At the DFT-r2SCAN level, Nb2Fe3Pt4 (C2/m) shows a field gradient Vzz (Nb) of 1.65 ×10²¹ V/m², a field gradient's asymmetry (Nb) of 0.74, a quadrupole coupling size (Nb) of 12.7 MHz and a highest NQR line (Nb) of 2.03 MHz. According to DFT-HSE06, BiCrO4 (Cmcm) has a sizes of the largest moments within atomic spheres (Cr) of 0.78 μB. At the DFT-r2SCAN level, FePd6Ag3 (P21/m) shows a formation energy of -0.10 eV/atom. At the r2SCAN shifted to the HSE06 gap level, Na5US5 (C2/m) shows a calculated onset above band gap of 0.44 eV, an onset of direct absorption at 10 per μm of 3.21 eV, a direct absorption at 589 nm of 0.00 per μm and an efficiency of an ideal solar cell 0.5 μm thick by direct absorption of 3.1 %.